First-principles data

With DFT (PBE), we obtain for MgSiN2 (P3m1) a lowest optical phonon at the zone centre (negative if imaginary) of 207.5 cm⁻¹, a mean electronic relative permittivity of 4.758 and a long-wavelength refractive index (mean over directions) of 2.181.